Computed values

According to DFT (r2SCAN), the (011̄2) surface plane of Ge₂TeSe (R3̄m) (remark: perhaps lowered by a distortion) has a surface energy per unit area of 0.2 J/m2.
According to DFT (r2SCAN), the (310) surface plane of PbBiVO₅ (C2/m) has a surface energy per unit area of 0.4 J/m2.
According to DFT (r2SCAN), the (101̄0) surface plane of MAX-phase Ti₂GaC has a surface energy per unit area of 2.0 J/m2.
At the r2SCAN+rVV10 level, the (210) surface plane of Sc₃AsTe₃ (Pm3̄m) shows a surface energy per unit area of 0.6 J/m2.
At the DFT (r2SCAN) level, the (110) surface plane of Rb₂HgAsBr₆ (Fm3̄m) shows a surface energy per unit area of 0.1 J/m2.
At the DFT (r2SCAN) level, the (102) surface of Mn3Ga2Al (P4/mmm) shows a surface energy per unit area of 1.5 J/m2.
According to r2SCAN+rVV10, the (001) surface plane of Sm₂PbTe (I4₁/amd) has a surface energy per unit area of 0.7 J/m2.
At the r2SCAN+rVV10 level, the (101̄) surface plane of Al₂Te₅ (C2/m) shows a surface energy per unit area of 0.2 J/m2.
At the DFT (r2SCAN) level, the (102) surface plane of SrAu₃Ga₄ (P4/mmm) shows a surface energy per unit area of 0.8 J/m2.
At the DFT (r2SCAN) level, the (110) surface of ZrMn4Si2 (P42/mnm) shows a surface energy per unit area of 2.0 J/m2.
At the r2SCAN+rVV10 level, the (210) surface plane of PbAl₂Te₄ (P4/nbm) (remark: perhaps lowered by a distortion) shows a surface energy per unit area of 0.3 J/m2.
According to DFT (r2SCAN), the (112̄1) surface plane of RaCa₂Y₆O₁₂ (P6̄) has a surface energy per unit area of 1.2 J/m2.
At the DFT (r2SCAN) level, the (001) surface plane of Co(C₆H₆O₂N₄S)₂(NO₃)₂ (P1̄) shows a surface energy per unit area of 0.1 J/m2.
According to r2SCAN+rVV10, the (10-17) surface of Bi2GeTe4 (R3m) (remark: may be polar) has a surface energy per unit area of 0.4 J/m2.
At the DFT (r2SCAN) level, the (411) surface plane of FeCo₈ (I4/mmm) shows a surface energy per unit area of 2.6 J/m2.
At the DFT (r2SCAN) level, the (101) surface plane of CuGaGeS₄ (I4̄) shows a surface energy per unit area of 0.6 J/m2.
According to DFT (r2SCAN), the (102) surface plane of T2-phase Nb₅GeB₂ has a surface energy per unit area of 2.7 J/m2.
According to r2SCAN+rVV10, the (101̄) surface plane of Th₄SiBi₃ (P2/c) has a surface energy per unit area of 0.9 J/m2.
At the DFT (r2SCAN) level, the (310) surface plane of V₈N (P4₂/mnm) shows a surface energy per unit area of 3.0 J/m2.
At the r2SCAN+rVV10 level, the (101) surface of Ag2In2Te3S (C2) shows a surface energy per unit area of 0.4 J/m2.
According to r2SCAN+rVV10, the (103) surface plane of Li₄HgBi₃ (P4/mmm) has a surface energy per unit area of 0.5 J/m2.
At the DFT (r2SCAN) level, the (031) surface of CaAuSn (Imm2) shows a surface energy per unit area of 0.8 J/m2.
According to DFT (r2SCAN), the (101̄) surface plane of ScHf₂N₃ (C2/m) has a surface energy per unit area of 1.6 J/m2.
At the r2SCAN+U+rVV10 level, the (0001) surface plane of CsBiMnCl₆ (P312) shows a surface energy per unit area of 0.2 J/m2.
At the DFT (r2SCAN) level, the (111̄) surface plane of double perovskite Sr₂LuBiO₆ shows a surface energy per unit area of 1.2 J/m2.
At the DFT (r2SCAN) level, the (132) surface of HgCd4Te5 (I-4) shows a surface energy per unit area of 0.2 J/m2.
At the DFT (r2SCAN) level, the (112̄0) surface plane of Zn₅Se₄S (R3m) shows a surface energy per unit area of 0.4 J/m2.
At the DFT (r2SCAN) level, the (101̄0) surface plane of CaNiZn (P6̄2m) (without spin polarization) shows a surface energy per unit area of 1.0 J/m2.
At the DFT (r2SCAN) level, the (11-20) surface of BaNbS3 (P63/mmc) shows a surface energy per unit area of 0.3 J/m2.
At the DFT (r2SCAN) level, the (021) surface plane of Pt₅Ge (C2/m) shows a surface energy per unit area of 1.4 J/m2.
At the r2SCAN+rVV10 level, the (112̄6) surface plane of GeAs₃S₆ (R3) shows a surface energy per unit area of 0.2 J/m2.
At the DFT (r2SCAN) level, the (001) surface of Y2Zr3Si4 (P21/c) shows a surface energy per unit area of 1.7 J/m2.